Simulation summary

According to r2SCAN+rVV10, a 4-atom Co cluster on bare CoSi2(111), ending in a Si-Co-Si trilayer (most favorable stacked or standing-up configuration) has a min. d(Co–Co), intracluster of 2.26 angstrom, a d_min to surface Si of 2.24 angstrom, a total Bader charge of the cluster of 0.10 e, a Hirshfeld net spin population N↑ − N↓ of the cluster of 7.3 μ_B and an energy to detach the cluster from the support with its shape held frozen (positive if bound) of 9.10 eV.